Computed values

At the r²SCAN level, cubic YOF in F-43m, #216 shows an electronic contribution to the dielectric constant of 3.33, an ionic dielectric constant of 10.1, a refractive index of 1.83, a Δn of 0.000, a reflectance in the transparent region below the gap of 0.085 and an electronic contribution to the polarizability of 4.07 Å³ per formula unit. In the lab, YOF (orthorhombic) shows a refractive index of 1.76 (at 589 nm).
At the HSE level, Sr<sub>3</sub>MgSb<sub>2</sub>O<sub>9</sub> in P-3m1, #164 shows an electronic contribution to the dielectric constant of 3.58, a refractive index of 1.89, a Δn of 0.005, a reflectance in the transparent region below the gap of 0.095 and an electronic contribution to the polarizability of 21.1 Å³ per formula unit.
According to r2SCAN and r2SCAN+rVV10, α-Cs2CdI4 in P21/m has an electronic contribution to the dielectric constant of 3.27, an ionic dielectric constant of 4.92, a refractive index of 1.81, a Δn of 0.023, a reflectance in the transparent region below the gap of 0.083 and an electronic contribution to the polarizability of 34.1 Å³ per formula unit.
According to HSE, Ba<sub>2</sub>CaSeO<sub>6</sub> in Fm-3m, #225 has an electronic contribution to the dielectric constant of 3.70, a refractive index of 1.92, a Δn of 0.000, a reflectance in the transparent region below the gap of 0.100 and an electronic contribution to the polarizability of 15.6 Å³ per formula unit.
At the r²SCAN level, MgScO(BO3) in Pnma shows an electronic contribution to the dielectric constant of 3.28, an ionic dielectric constant of 7.85, a refractive index of 1.81, a Δn of 0.033, a reflectance in the transparent region below the gap of 0.083 and an electronic contribution to the polarizability of 7.37 Å³ per formula unit.
At the HSE level, Rb<sub>3</sub>(B<sub>12</sub>H<sub>12</sub>)I in R-3m, #166 shows an electronic contribution to the dielectric constant of 2.85, a refractive index of 1.69, a Δn of 0.004, a reflectance in the transparent region below the gap of 0.066 and an electronic contribution to the polarizability of 32.7 Å³ per formula unit.
According to r2SCAN+U and HSE06, Mg<sub>6</sub>NiFeO<sub>8</sub> in Pmmm, #47 has an electronic contribution to the dielectric constant of 3.51, an ionic dielectric constant of 7.03, a refractive index of 1.87, a Δn of 0.008, a reflectance in the transparent region below the gap of 0.092 and an electronic contribution to the polarizability of 16.3 Å³ per formula unit.
At the HSE level, TaV(PO<sub>4</sub>)<sub>3</sub> in R3c, #161 shows an electronic contribution to the dielectric constant of 3.30, a refractive index of 1.82, a Δn of 0.053, a reflectance in the transparent region below the gap of 0.084 and an electronic contribution to the polarizability of 23.9 Å³ per formula unit.
According to HSE, Er<sub>2</sub>(C<sub>2</sub>O<sub>4</sub>)(HPO<sub>3</sub>)<sub>2</sub>·4H<sub>2</sub>O in P-1, #2 has an electronic contribution to the dielectric constant of 2.53, a refractive index of 1.59, a Δn of 0.083, a reflectance in the transparent region below the gap of 0.052 and an electronic contribution to the polarizability of 24.5 Å³ per formula unit.
At the HSE level, monoclinic Cu<sub>2</sub>SiS<sub>3</sub> shows an electronic contribution to the dielectric constant of 6.68, a refractive index of 2.58, a Δn of 0.081, a reflectance in the transparent region below the gap of 0.195 and an electronic contribution to the polarizability of 16.3 Å³ per formula unit.
At the r²SCAN level, In<sub>2</sub>W<sub>3</sub>O<sub>12</sub> in Pbcn, #60 shows an electronic contribution to the dielectric constant of 2.80, an ionic dielectric constant of 2.85, a refractive index of 1.67, a Δn of 0.023, a reflectance in the transparent region below the gap of 0.063 and an electronic contribution to the polarizability of 28.5 Å³ per formula unit.
At the HSE level, Al<sub>2</sub>SnTe in I-42d, #122 shows an electronic contribution to the dielectric constant of 10.9, a refractive index of 3.30, a Δn of 0.033, a reflectance in the transparent region below the gap of 0.287 and an electronic contribution to the polarizability of 22.0 Å³ per formula unit.
At the HSE level, Mg<sub>2</sub>TeSe in R3m, #160 shows an electronic contribution to the dielectric constant of 4.63, a refractive index of 2.15, a Δn of 0.004, a reflectance in the transparent region below the gap of 0.134 and an electronic contribution to the polarizability of 15.5 Å³ per formula unit.
At the r²SCAN level, Ba<sub>3</sub>Dy<sub>2</sub>O<sub>5</sub>Cl<sub>2</sub> in I4/mmm, #139 (remark: has imaginary modes) shows an electronic contribution to the dielectric constant of 3.64, a refractive index of 1.91, a Δn of 0.023, a reflectance in the transparent region below the gap of 0.097, an electronic contribution to the polarizability of 27.2 Å³ per formula unit and a highest infrared-active longitudinal optical mode frequency of 726 cm-1.
According to HSE, Li3AlMo2O6(AsO4)2 in P-1 has an electronic contribution to the dielectric constant of 3.45, a refractive index of 1.86, a Δn of 0.219, a reflectance in the transparent region below the gap of 0.090 and an electronic contribution to the polarizability of 26.3 Å³ per formula unit.
At the HSE level, SrVSi<sub>2</sub>O<sub>6</sub> in C2/c, #15 shows an electronic contribution to the dielectric constant of 3.06, a refractive index of 1.75, a Δn of 0.041, a reflectance in the transparent region below the gap of 0.074 and an electronic contribution to the polarizability of 11.5 Å³ per formula unit.